Compound  System  Theory  Remark  ⁷¹Ga quadrupole coupling constant (C_Q) [MHz]  η (EFG)
amorphous InGaZnO4 of low density (5.24 g/cm³)  Ga atom (bonded to 4 O; 3.76 Å from the defect) at interstitial H (charge -1; as H on metal; nearest metals In at 1.8 Å, In at 1.9 Å, Zn at 2.8 Å, Zn at 3.0 Å and Zn at 3.3 Å)  r2SCAN meta-GGA  such values missed their lab check; a learned potential made the glass; usually not the lowest form at this charge; includes a lasting rearrangement of the glass  17.1  0.56